Formula & Case & Theory & Interatomic distance d(C-Cl) [Å] & Interatomic distance d(C-Br) [Å] & Shortest C–I bond length (central atom to ligand) [Å] & Longest C–I distance from the central atom to a ligand [Å] & Br-C-Cl bond angle [°] & Narrowest Br–C–I angle [°] \\
\hline
gaseous CClBrI2⁻ & doublet, anion of: bromochlorodiiodomethane & ωB97X-D3(BJ) & 1.756 & 1.930 & 2.128 & 2.736 & 110 & 109 \\